Simulation summary

## Mg5CuIn4 (P4/mmm)
DFT-r2SCAN results
B_0: 51 GPa

## In3YSr2 (Cmmm, no. 65)
DFT-r2SCAN results
density of states at the Fermi energy: 0.49 per eV per atom